Calculated properties

PBEsol+D3(BJ) predicts that ordered Bi2S0.5Se2.5 (space group Cm) has an effective mass of electrons of 0.15 m_e.
HISS gives ordered Cd0.8Hg0.2S0.8Te0.2 (space group Cm) an effective mass of electrons of 0.14 m_e.
WC predicts that LiBa2CuP2 (space group P-6m2) has an effective mass of electrons of 0.47 m_e.
r²SCAN gives In2Ga3P5 (space group Imm2) an effective mass of electrons of 0.11 m_e.
GGA-PBEsol predicts that ordered In0.5Al0.5Se (space group P-1) (remark: doubtful) has an effective mass of electrons of 0.27 m_e.
GGA-PBEsol gives YLuO3 (space group R3c) an effective mass of electrons of 0.44 m_e.
GGA-PBEsol predicts that ordered KIn0.25Ga0.75S2 (space group P1) has an effective mass of electrons of 0.35 m_e.
r2SCAN+D3(BJ)-ATM predicts that InGa2TeSe2 (space group Cm) has an effective mass of electrons of 0.14 m_e.